Ta3PdPt2 in P4/mmm / PET-MAD-S 1.6 (machine-learned potential) / atomic volume: 16.1 Å³ per atom
TaNb2Ge2 in P4/mbm / PBEsol / atomic volume: 16.3 Å³ per atom
RbNbCl6 in R-3m, No. 166 / PET-OMAD-S (machine-learned potential) / atomic volume: 28.8 Å³ per atom
CaPdIn2 in Cmcm / PBEsol / atomic volume: 22.1 Å³ per atom
MoNi5 in P-62m, No. 189 / PBEsol / atomic volume: 11.1 Å³ per atom
Rh2InSn in I4/mmm / MACE-MPA-0 (machine-learned potential) (remark: doubtful: it relaxed to a cell whose proportions differ from the given one's by over 8%) / atomic volume: 17.2 Å³ per atom
CuFeSb in R3m, No. 160 / SevenNet-l3i5 (machine-learned potential) / atomic volume: 16.6 Å³ per atom
Al2S3 in Cm, No. 8 / PET-MAD-S 1.6 (machine-learned potential) / atomic volume: 21.8 Å³ per atom
Pb4CdS5 in I4/m / r2SCAN / atomic volume: 25.5 Å³ per atom
Sr4Zn3HgO8 in R-3m, No. 166 / HSE06 / atomic volume: 19.5 Å³ per atom
Sc8Mg3ZnGa4 in Pm-3m, No. 221 / PBEsol / atomic volume: 19.2 Å³ per atom
SrAl in P6_3/mmc, No. 194 / PET-MAD-S 1.6 (machine-learned potential) / atomic volume: 37.1 Å³ per atom
Sc4IrCu2In in C2/m, No. 12 / SevenNet-l3i5 (machine-learned potential) / atomic volume: 18.7 Å³ per atom
ZrInSeS in R3m, No. 160 / r2SCAN / atomic volume: 24.6 Å³ per atom
Mg4Pt2Ga3 in C2/m, No. 12 / r2SCAN / atomic volume: 17.8 Å³ per atom
InSnCrF6 in P3, No. 143 / r2SCAN+rVV10 (remark: doubtful) / atomic volume: 15.2 Å³ per atom